First-principles data

m-zirconium(IV) oxide, zirconium-site manganese, charge +2, spin 1/2, about C1 symmetry, nucleus: Zr with 7 O at 2.03 to 2.33 Å, 3.94 Å from the atom with the most spin
functional: PBEsol on HSE06 geometries
remark: hardly checked against measurements for such a metal; the ground state is unsure; may be spin-contaminated; the isotropic part lacks core polarization
b(⁹¹Zr) (axial hf coupling, A∥ = a + 2b): -0.86 MHz